Computed values

Within r2SCAN+rVV10, KAg3S2 (C2/m) is found to have a net magnetic moment μ of 0.00 μ_B/atom.
Cu3Au-type Zr3In was studied in r2SCAN meta-GGA, where its net magnetic moment μ equals 0.00 μ_B/atom.